Simulation summary

amorphous InGaZnO4 of low density (4.75 g/cm³), O atom (bonded to 2 In and 1 Zn; 3.26 Å from the defect) at an O vacancy (charge 0; the missing O was bonded to 3 In; nearest metals In at 1.9 Å, In at 2.1 Å, In at 2.4 Å, Ga at 3.3 Å and Ga at 3.6 Å) by r2SCAN meta-GGA (remark: not checked against measurements; a learned potential made the glass; with the core hole its sign may differ) → O 1s XPS binding energy shift (initial-state approximation) referenced to the mean of all O sites in the defect-free film 0.22 eV, initial-state contribution to the O 1s binding energy shift, referenced to the same atom with no defect present 0.41 eV